First-principles data

At the HSE06 level, Ta replacing one Mo atom in an isolated Janus MoSSe monolayer of 2H type (remark: such sites, shapes and spins missed their lab check) shows a distance from Ta to the nearest S atom, charge state q = +1 of 2.42 Å, a q_Bader(Ta), charge state +1 of 1.82 e, a total magnetic moment (spin only) in charge state 0 of 1 μB, a distance from Ta to the nearest S atom, charge state q = 0 of 2.40 Å, a q_Bader(Ta), charge state 0 of 1.80 e and a total magnetic moment (spin only) in charge state -1 of 0.0 μB.
According to r2SCAN+rVV10, the Ta interstitial (Ta_i) in galena (lead(II) sulfide) (Fm-3m, #225) has a shortest Ta–S separation, defect charge +5 of 2.31 Å.